crystal & space group & system & functional & result \\
\hline
Ti5Mo2Zn2C6 & P-3m1 & (0001) surface & the study of adsorption in HSE06 (starting from r²SCAN's structures) & H adsorption energy (HSE06) -0.23 eV \\
CuAg$_{5}$Zn$_{4}$Al$_{2}$ & Pmm2 & (001)-oriented surface & the study of adsorption in HSE06 (starting from r²SCAN's structures) & H adsorption energy (HSE06) 0.07 eV; E$_{ads}$ of CO (HSE06) -0.52 eV; HSE06 adsorption energy of H relative to that of CO 0.59 eV \\
PbAs$_{2}$O$_{6}$ & C2/c & (110)-oriented surface & the study of adsorption in HSE06 (starting from r²SCAN's structures) & H adsorption energy (HSE06) 0.61 eV \\
Ni$_{6}$B$_{5}$ & C2/c & (001)-oriented surface & the study of adsorption in HSE06 (starting from r²SCAN's structures) & H adsorption energy (HSE06) -0.50 eV; E$_{ads}$ of CO (HSE06) -1.38 eV; HSE06 adsorption energy of H relative to that of CO 0.88 eV \\